{"compound": "polar orthorhombic Hf₀.₅Zr₀.₅O₂(111) thin film (space group Pca2_1) with iridium (111) top and bottom electrodes shorted together", "system": "6 cation planes thick, ordered alloy, fcc Ir strained to fit the film, abrupt single-domain model, polarization counted from cubic fluorite, with 1/2 O removed for each outermost cation at its top interface, polarized away from the top interface", "method": "LDA on r2SCAN+rVV10 geometries", "remark": "not checked against measurements; includes any change in the interface's reconstruction", "formation energy of the O-deficient interface from the stoichiometric one, referenced to O₂ at 0 K without correction [eV per O removed]": 3.29}